DFT results

According to DFT (r2SCAN), the (110) surface of Sn7Nb4O24 in P2/m (remark: may be polar) has an E_surf of 1.4 J/m2.
At the r²SCAN+U+rVV10 level, the (100) surface of Fe(NO3)2 in C2/c shows an E_surf of 0.3 J/m2.
According to DFT (r2SCAN), GeMoSi in Cmcm has a formation energy of -0.3 eV/atom.
At the r²SCAN+rVV10 level, In8S3Te12 in C2/c shows a magnetic moment per atom of 0.0 Bohr magnetons per atom.
At the DFT (r2SCAN) level, perovskite O3TiY(100) (remark: on (100), N next to Ti and Y, H to O and Y) shows a kinetic barrier to dissociation of surface-bound NH3 with the r2SCAN meta-GGA of 0.41 eV.
At the DFT (r2SCAN) level, NaAlSe2 in Cc shows a ρ of 3.47 g cm⁻³, a ΔE vs. competing phases of -61 meV per atom and an atomisation energy per atom of 3.66 eV/atom.
At the DFT (r2SCAN) level, Ba7O8Pb in R3m shows a formation energy of -2.6 eV/atom.
At the DFT (r2SCAN) level, Ge2SiY3 in Cmcm shows a ρ of 5.44 g cm⁻³, a ΔE vs. competing phases of 2 meV per atom, an atomisation energy per atom of 5.08 eV/atom and a DOS at EF of 0.45 per eV per atom.